{"formula": "Mo₅SiB₂", "sg": "I4/mcm", "case": "DFT-r2SCAN optimised crystal structure", "xc": "HSE06 + Boltzmann transport with a constant mean free path", "remark": "the same calculation in r2SCAN missed its lab check", "ordinary low-field Hall coefficient RH for B ∥ a at 295 K (negative for electrons) [×10⁻¹⁰ m³/C]": -0.019, "ordinary part of the weak-field Hall coefficient at 295 K for H//c (RH < 0 if electron-like) [×10⁻¹⁰ m³/C]": -0.879, "orientation-averaged normal Hall coefficient at 295 K (low field, negative for n-type conduction) [×10⁻¹⁰ m³/C]": -0.306}
{"formula": "Ni3P-type Ta₃Ge", "case": "DFT-r2SCAN optimised crystal structure", "xc": "r²SCAN+SOC + Boltzmann transport with a constant relaxation time", "remark": "the same calculation in r2SCAN missed its lab check on Hall coefficients for a constant mean free path", "ordinary low-field Hall coefficient RH for B ∥ a at 295 K (negative for electrons) [×10⁻¹⁰ m³/C]": 8.76, "ordinary part of the weak-field Hall coefficient at 295 K for H//c (RH < 0 if electron-like) [×10⁻¹⁰ m³/C]": 1.53, "orientation-averaged normal Hall coefficient at 295 K (low field, negative for n-type conduction) [×10⁻¹⁰ m³/C]": 6.35}
{"formula": "rock salt TiC", "case": "DFT-r2SCAN optimised crystal structure", "xc": "PBEsol + Boltzmann transport with a constant relaxation time", "remark": "the same calculation in r2SCAN missed its lab check on Hall coefficients for a constant mean free path; the mean Hall coefficient's sign depends on the scattering that is assumed", "ordinary RH (295 K, B → 0) [×10⁻¹⁰ m³/C]": -0.945}
{"formula": "Li₂Ca", "sg": "Fd3̄m", "case": "DFT-r2SCAN optimised crystal structure", "xc": "PBEsol + Boltzmann transport with a constant mean free path", "remark": "the same calculation in r2SCAN missed its lab check", "ordinary RH (295 K, B → 0) [×10⁻¹⁰ m³/C]": -1.43}
{"formula": "Mg2Rh5GeB2", "sg": "P4/mbm", "case": "r2SCAN structure", "xc": "HSE06 + Boltzmann transport with a constant mean free path", "remark": "the same calculation in r2SCAN missed its lab check", "ordinary low-field Hall coefficient RH for B ∥ a at 295 K (negative for electrons) [×10⁻¹⁰ m³/C]": 11.2, "ordinary part of the weak-field Hall coefficient at 295 K for H//c (RH < 0 if electron-like) [×10⁻¹⁰ m³/C]": 14.3, "orientation-averaged normal Hall coefficient at 295 K (low field, negative for n-type conduction) [×10⁻¹⁰ m³/C]": 12.2}
{"formula": "FeB-type YPt", "case": "structure optimized with r2SCAN, axes chosen so that a > c > b", "xc": "r²SCAN+SOC + Boltzmann transport with a constant mean free path", "remark": "the same calculation in r2SCAN missed its lab check; a component's sign depends on the scattering that is assumed", "ordinary low-field Hall coefficient RH for B ∥ a at 295 K (negative for electrons) [×10⁻¹⁰ m³/C]": 1.85, "ordinary Hall coefficient for B ∥ b and ωcτ ≪ 1 at 295 K (RH < 0 for electrons) [×10⁻¹⁰ m³/C]": -2.74, "ordinary part of the weak-field Hall coefficient at 295 K for H//c (RH < 0 if electron-like) [×10⁻¹⁰ m³/C]": 0.685, "orientation-averaged normal Hall coefficient at 295 K (low field, negative for n-type conduction) [×10⁻¹⁰ m³/C]": -0.068}
{"formula": "Ni₂ScAl", "sg": "Fm3̄m", "case": "DFT-r2SCAN optimised crystal structure", "xc": "r²SCAN + Boltzmann transport with a constant mean free path", "remark": "this method missed its lab check", "ordinary RH (295 K, B → 0) [×10⁻¹⁰ m³/C]": 1.29}
{"formula": "Ru₂Al₃", "sg": "I4/mmm", "xc": "r²SCAN + Boltzmann transport with electron-phonon scattering", "remark": "this method missed its lab check on Hall coefficients for a constant mean free path; so anisotropic that a polycrystal's value can lie far from the mean", "ordinary low-field Hall coefficient RH for B ∥ a at 295 K (negative for electrons) [×10⁻¹⁰ m³/C]": 4.34, "ordinary part of the weak-field Hall coefficient at 295 K for H//c (RH < 0 if electron-like) [×10⁻¹⁰ m³/C]": 2.68, "orientation-averaged normal Hall coefficient at 295 K (low field, negative for n-type conduction) [×10⁻¹⁰ m³/C]": 3.79, "μ_Hall (295 K, e-ph scattering only, from direction-averaged quantities) [cm²/(V s)]": 46}
{"formula": "LuNiC₂", "sg": "Amm2", "case": "structure optimized with r2SCAN, axes chosen so that c > b > a", "xc": "LAK + Boltzmann transport with a constant mean free path", "remark": "the same calculation in r2SCAN missed its lab check; the lattice has imaginary phonons at 295 K in one or more functionals; a component's sign depends on the scattering that is assumed; so anisotropic that a polycrystal's value can lie far from the mean", "ordinary low-field Hall coefficient RH for B ∥ a at 295 K (negative for electrons) [×10⁻¹⁰ m³/C]": 30.1, "ordinary Hall coefficient for B ∥ b and ωcτ ≪ 1 at 295 K (RH < 0 for electrons) [×10⁻¹⁰ m³/C]": -2.59, "ordinary part of the weak-field Hall coefficient at 295 K for H//c (RH < 0 if electron-like) [×10⁻¹⁰ m³/C]": -1.07, "orientation-averaged normal Hall coefficient at 295 K (low field, negative for n-type conduction) [×10⁻¹⁰ m³/C]": 8.82}
{"formula": "NaTl-type LiGa", "case": "DFT-r2SCAN optimised crystal structure", "xc": "HSE06 + Boltzmann transport with a constant relaxation time", "remark": "the same calculation in r2SCAN missed its lab check on Hall coefficients for a constant mean free path; may not be converged", "ordinary RH (295 K, B → 0) [×10⁻¹⁰ m³/C]": 124}
{"formula": "YCd₃", "sg": "Fm3̄m", "case": "DFT-r2SCAN optimised crystal structure", "xc": "PBEsol + Boltzmann transport with a constant mean free path", "remark": "the same calculation in r2SCAN missed its lab check", "ordinary RH (295 K, B → 0) [×10⁻¹⁰ m³/C]": -4.40}
{"formula": "Pt₂Sn₃", "sg": "P6₃/mmc", "case": "DFT-r2SCAN optimised crystal structure", "xc": "HSE06 + Boltzmann transport with a constant relaxation time", "remark": "the same calculation in r2SCAN missed its lab check on Hall coefficients for a constant mean free path; so anisotropic that a polycrystal's value can lie far from the mean", "ordinary low-field Hall coefficient RH for B ∥ a at 295 K (negative for electrons) [×10⁻¹⁰ m³/C]": 1.95, "ordinary part of the weak-field Hall coefficient at 295 K for H//c (RH < 0 if electron-like) [×10⁻¹⁰ m³/C]": 1.65, "orientation-averaged normal Hall coefficient at 295 K (low field, negative for n-type conduction) [×10⁻¹⁰ m³/C]": 1.85}